Mg2FeO3 in No. 8 was studied in r2SCAN+U, where its calculated smallest direct band-gap energy Eg,dir equals 2.99 eV.